{"compound": "TiNbAl6", "space_group": "Cmmm", "method": "AM05", "density of states within about 0.2 eV of the Fermi energy [states/eV per atom]": 0.312}
{"compound": "W2Hf2N5", "space_group": "C2/m, No. 12", "system": "under biaxial strain of +3% in the (001) plane", "method": "optB88-vdW", "density of states within about 0.2 eV of the Fermi energy [states/eV per atom]": 0.228}
{"compound": "Co2LaSi", "space_group": "R-3m, No. 166", "method": "PW91", "density of states within about 0.2 eV of the Fermi energy [states/eV per atom]": 0.890, "Fermi-surface average of vF [10⁵ m/s]": 2.490}
{"compound": "NaSbP2", "space_group": "Fd-3m, No. 227", "method": "GGA-PBEsol", "density of states within about 0.2 eV of the Fermi energy [states/eV per atom]": 0.865}
{"compound": "WCeBa2S6", "space_group": "P4/mmm, No. 123", "method": "r²SCAN", "remark": "doubtful", "density of states within about 0.2 eV of the Fermi energy [states/eV per atom]": 0.468}
{"compound": "HfWS4", "space_group": "P-6m2, No. 187", "system": "keeping the WVS4 lattice", "method": "r²SCAN", "density of states within about 0.2 eV of the Fermi energy [states/eV per atom]": 0.120}
{"compound": "beta-tin-type InSb", "space_group": "I-4m2, No. 119", "method": "r²SCAN+rVV10", "density of states within about 0.2 eV of the Fermi energy [states/eV per atom]": 0.385, "Fermi-surface average of vF [10⁵ m/s]": 12.56}
{"compound": "AlLa2As3", "space_group": "P-6m2, No. 187", "system": "under 1.5 GPa", "method": "PBE+D3(BJ)", "density of states within about 0.2 eV of the Fermi energy [states/eV per atom]": 0.507}
{"compound": "W2B", "space_group": "I4/mcm, No. 140", "method": "GGA-PBEsol", "density of states within about 0.2 eV of the Fermi energy [states/eV per atom]": 0.564}
{"compound": "PtZrGe2", "space_group": "Pmn21, No. 31", "system": "under biaxial strain of +1.2% in the (010) plane", "method": "GGA-PBEsol", "density of states within about 0.2 eV of the Fermi energy [states/eV per atom]": 0.396, "total energy per atom referenced to zero strain [meV per atom]": 2.725, "average in-plane stress (σxx + σyy)/2 (tensile > 0) [GPa]": 2.249}
{"compound": "Mo2Zr4BN", "space_group": "P-3m1, No. 164", "method": "LAK", "density of states within about 0.2 eV of the Fermi energy [states/eV per atom]": 0.828}
{"compound": "GaLiSSe", "space_group": "P3m1, No. 156", "method": "LDA", "density of states within about 0.2 eV of the Fermi energy [states/eV per atom]": 0.203}
{"compound": "Ru2Hf3", "space_group": "P63/m, No. 176", "method": "GGA-PBE", "remark": "doubtful", "density of states within about 0.2 eV of the Fermi energy [states/eV per atom]": 0.775}
{"compound": "Ge3S5Te", "system": "atomically thin sheet", "method": "PBE+SOC", "density of states within about 0.2 eV of the Fermi energy [states/eV per atom]": 0.198}
{"compound": "TiPdSi4", "space_group": "Amm2", "method": "GGA-PBE", "density of states within about 0.2 eV of the Fermi energy [states/eV per atom]": 0.601}
{"compound": "InCu4Ag", "space_group": "P-6m2, No. 187", "method": "GGA-PBE", "density of states within about 0.2 eV of the Fermi energy [states/eV per atom]": 0.313}
{"compound": "Cu2NBr", "space_group": "C2, No. 5", "system": "keeping the Cu2NCl lattice", "method": "LDA", "density of states within about 0.2 eV of the Fermi energy [states/eV per atom]": 0.424, "Fermi-surface average of vF [10⁵ m/s]": 4.251}
{"compound": "GeSSe", "system": "sheet", "method": "GGA-PBEsol", "density of states within about 0.2 eV of the Fermi energy [states/eV per atom]": 0.163}
{"compound": "OsCaO2Se", "space_group": "P4/mmm, No. 123", "system": "keeping the CaOsO2S lattice", "method": "GGA-PBE", "remark": "doubtful", "density of states within about 0.2 eV of the Fermi energy [states/eV per atom]": 0.423, "spin polarization P close to the Fermi level [%]": 5.20}
{"compound": "Cr4C3N", "space_group": "Pm-3m, No. 221", "system": "keeping the Nb4C3N lattice", "method": "LAK", "density of states within about 0.2 eV of the Fermi energy [states/eV per atom]": 0.458, "spin polarization P close to the Fermi level [%]": 93.12, "largest single-site spin moment (m_max) [Bohr magnetons]": 2.808}
{"compound": "IrAg3", "space_group": "Cmmm", "system": "at 4 GPa", "method": "GGA-PBEsol", "density of states within about 0.2 eV of the Fermi energy [states/eV per atom]": 0.578, "Fermi-surface average of vF [10⁵ m/s]": 5.518}
{"compound": "CrVSe2Te2", "space_group": "P-6m2", "system": "-3% biaxial strain in the (0001) plane", "method": "rev-vdW-DF2", "density of states within about 0.2 eV of the Fermi energy [states/eV per atom]": 0.525, "spin polarization P close to the Fermi level [%]": -19.48, "largest single-site spin moment (m_max) [Bohr magnetons]": 0.655, "total energy per atom referenced to zero strain [meV per atom]": 15.65, "average in-plane stress (σxx + σyy)/2 (tensile > 0) [GPa]": -4.033}
{"compound": "ordered Hf0.5Ti0.5Se2", "space_group": "C2/m, No. 12", "system": "under biaxial strain of -2.25% in the (001) plane", "method": "PBE+D3(BJ)", "density of states within about 0.2 eV of the Fermi energy [states/eV per atom]": 0.216, "total energy per atom referenced to zero strain [meV per atom]": 6.136, "average in-plane stress (σxx + σyy)/2 (tensile > 0) [GPa]": -1.961}
{"compound": "Al4Ni3Pt", "space_group": "P4/mmm, No. 123", "system": "under biaxial strain of +2% in the (100) plane", "method": "GGA-PBEsol", "density of states within about 0.2 eV of the Fermi energy [states/eV per atom]": 0.420}